formula; symmetry; method; remark; energy of mixing from AgBr and AgCl in the Fm-3m structure [meV/atom]
Ag₄BrCl₃; #221; r2SCAN meta-GGA; doubtful: it includes the strain energy of another functional's geometry; 4.482